- PbYBiZrO6 (space group P4bm): HSE06 calculated Eg (direct) 2.60 eV
- BaPO3F (space group Pnma): r2SCAN calculated Eg (direct) 6.12 eV
- CaSn4Te5 (space group Cmmm): HSE06 calculated Eg (direct) 0.68 eV
- magnesium polonide (MgPo) (space group P63/mmc): HSE06 calculated Eg (direct) 1.09 eV